First-principles data

Formula; Symmetry; Method; Remark; ΔHf [eV per atom]
ordered PdGe0.25Si0.75; P21/m, No. 11; SevenNet-0 (machine-learned potential); -; -0.5
ordered Hf0.5Zr0.5O2; Pban, No. 50; r²SCAN; -; -3.8
ordered MoS0.5Se0.5Te; P3m1, No. 156; PBE+D3(BJ); -; -0.5
ordered Sn0.5Ge0.25Si0.25; Pmm2, No. 25; PBEsol+SOC; doubtful: it includes the strain energy of another functional's geometry; 0.1
CdBe2LiGe; P4/nmm, No. 129; PBEsol; doubtful: it includes the strain energy of another functional's geometry; 0.3
SnGe; P63mc; PBE; -; 0.0
W3CsO9; P6/mmm, No. 191; PBE; -; -2.2
ZrHfSiO6; P3m1, No. 156; PBEsol; doubtful: it includes the strain energy of another functional's geometry; -2.9
Ta2VMoP4; Pm; r²SCAN; doubtful: it includes the strain energy of another functional's geometry; -0.8
AlAuBi2Se5; P3m1, No. 156; rev-vdW-DF2; -; -0.3
CuNaO; I4/mmm, No. 139; SevenNet-0+D3(BJ) (machine-learned potential); -; -1.0
InScLa2O6; P4/mmm, No. 123; PBEsol; -; -2.9